DFT results

1. Zr35Ti36IrAl36 in R-3m: r2SCAN calculated band gap E$_{g}$ 0.00 eV
2. PbTi2O6 in C2/m: HSE06 calculated band gap E$_{g}$ 2.23 eV
3. CrSi in P213: r²SCANh calculated band gap E$_{g}$ 0.00 eV; vs experimental value: band gap = 0 eV (metallic, no gap)
4. Zn16O15Te in Cm: B3LYP calculated band gap E$_{g}$ 1.97 eV